Computed values

- Y2O3 (P21/m): r2SCAN meta-GGA elastic constant (C44) 51.7 GPa, elastic constant (C55) 80.1 GPa, elastic constant (C66) 13.3 GPa, elastic constant (C15) 5.2 GPa, elastic constant (C25) -3.6 GPa, elastic constant (C35) -6.2 GPa
- K2Sb2Se3S (#1): r2SCAN+rVV10 elastic constant (C44) 8.1 GPa, elastic constant (C55) 7.5 GPa, elastic constant (C66) 4.1 GPa, elastic constant (C14) -0.3 GPa, elastic constant (C15) -0.8 GPa, elastic constant (C16) 2.1 GPa
- ferroelectric orthorhombic zirconia: r2SCAN meta-GGA elastic constant (C11) 354 GPa, elastic constant (C12) 136 GPa, elastic constant (C13) 103 GPa, elastic constant (C22) 387 GPa, elastic constant (C23) 126 GPa, elastic constant (C33) 380 GPa
- Ca2Ga3Si (Pmm2): r2SCAN meta-GGA elastic constant (C44) 32.0 GPa, elastic constant (C55) 64.2 GPa, elastic constant (C66) 32.2 GPa
- CuH10C10P2O2I (C2): r2SCAN+rVV10 elastic constant (C46) -1.9 GPa
- ordered W0.2Mo0.8 (#12): r2SCAN meta-GGA elastic constant (C11) 442 GPa, elastic constant (C12) 194 GPa, elastic constant (C13) 212 GPa, elastic constant (C22) 452 GPa, elastic constant (C23) 199 GPa, elastic constant (C33) 439 GPa
- Be3N2 (Ia-3): r2SCAN meta-GGA elastic constant (C11) 471 GPa, elastic constant (C12) 105 GPa, elastic constant (C44) 213 GPa
- C16H16O14U (#2): r2SCAN+rVV10 elastic constant (C24) -1.0 GPa, elastic constant (C25) 2.1 GPa, elastic constant (C26) 0.0 GPa, elastic constant (C34) -2.4 GPa, elastic constant (C35) -19.0 GPa, elastic constant (C36) -5.3 GPa
- BaSr2Y6O12 (#174): r2SCAN meta-GGA elastic constant (C11) 189 GPa, elastic constant (C12) 71.0 GPa, elastic constant (C13) 80.9 GPa, elastic constant (C33) 278 GPa, elastic constant (C44) 64.7 GPa
- HgCdGeSe4 (I-4): r2SCAN+rVV10 elastic constant (C16) -3.6 GPa
- Zr2AuC (#63): r2SCAN meta-GGA elastic constant (C11) 286 GPa, elastic constant (C12) 97.8 GPa, elastic constant (C13) 89.9 GPa, elastic constant (C22) 276 GPa, elastic constant (C23) 121 GPa, elastic constant (C33) 313 GPa
- BaSrAu2Sb2 (#164): r2SCAN+rVV10 elastic constant (C11) 131 GPa, elastic constant (C12) 53.7 GPa, elastic constant (C13) 25.6 GPa, elastic constant (C33) 66.2 GPa, elastic constant (C44) 28.1 GPa, elastic constant (C14) 4.1 GPa